Computed values

r2SCAN+rVV10 run on O-covered Pt(111) (0.25 ML, fcc sites, 2×2), surface Pt atom (bonded to 9 Pt, and to C of the adsorbate; 1.0 Å below the adsorbate-free surface's top heavy atom) beside the adsorbed product of the step RuCp2 → C10H9Ru* + H* (RuCp2 dissociates at a C-H bond of a ring), adsorbed at an areal density of 0.94/nm² (remark: the program warned about the relaxation's electronic state; the product may have lower forms) finished: shortest Pt-Pt bond distance = 2.75 Å, max. Pt-Pt bond distance = 2.91 Å, substrate–adsorbate bond distance d(Pt–C) = 1.95 Å